| Crystal | Space group | System | Functional | D(E) averaged from about 0.4 eV below to about 0.4 eV above EF [states/eV per atom] |
|---|---|---|---|---|
| cubic In₂Y₆NO | No. 225 | neutral vacant O site (VO), cell size N_atoms = 40 | HSE06 hybrid DFT | 0.485 |